Calculated properties

vdW-DF-C09 predicts that CsSr2SbO (P4/mmm) (remark: without LO-TO splitting) has a highest zone-center phonon frequency of 330 cm-1.